Computed values

PET-MAD-S 1.6 (machine-learned potential) gives Au2CsK2RbSb2 (Pm) ((001) plane strained biaxially by -1%) an E_strained − E_unstrained of 0.552 meV/atom and an average of the two in-plane principal stresses (tension taken as positive) of -0.205 GPa.

r2SCAN predicts that wurtzite BeS (P6_3mc) ((11-20) plane strained biaxially by -1.5%) has an E_strained − E_unstrained of 4.764 meV/atom and an average of the two in-plane principal stresses (tension taken as positive) of -3.465 GPa.

r2SCAN gives Cd2Hg2ZnS5 (cadmium mercury zinc sulfide) (I-4m2) ((001) plane strained biaxially by -0.5%) an E_strained − E_unstrained of 0.192 meV/atom and an average of the two in-plane principal stresses (tension taken as positive) of -0.257 GPa.

PET-OMAD-S (machine-learned potential) gives HfTiN2O (I4mm) (+1.6% biaxial strain in the (110) plane, other dimensions held) an E_strained − E_unstrained of 9.820 meV/atom and an average of the two in-plane principal stresses (tension taken as positive) of 6.156 GPa.